Simulation summary

LAK gives NiPd5Ge2Si (Pm) (remark: doubtful: it includes the strain energy of another functional's geometry) a formation energy of -0.4 eV per atom.

r²SCAN gives orthorhombic Al3B5N8 (Pmm2) (P = 3 GPa) (remark: doubtful) a hole mass (harmonic mean over directions) of 1.249 m_e.